- rutile molybdenum dioxide (space group P4$_2$/mnm, #136), (110) biaxial strain, ε = +1.5%: r²SCAN electronic DOS in a window of about ±0.2 eV centered on the Fermi energy 0.203 states/eV per atom, spin polarisation near the Fermi level 100 %, largest local magnetic moment (spin contribution) 1.429 μB, elastic strain energy 9.621 meV/atom, direction-averaged in-plane stress σ$_{ip}$ (positive for tension) 8.748 GPa